First-principles data

CoSiZr(100) surface (space group #129), d_slab = 13.0 Å
functional: r²SCAN+rVV10
vacuum work function: 3.97 eV

AsC₂Hf₄S(112̄0) surface (space group #187), d_slab = 5.0 Å
functional: BEEF-vdW
vacuum work function: 3.93 eV